formula & method & C33 [GPa] & C44 [GPa] \\
\hline
wurtzite Si0.5Ge0.5 & DFT-PBE & 178.5 & 44.80 \\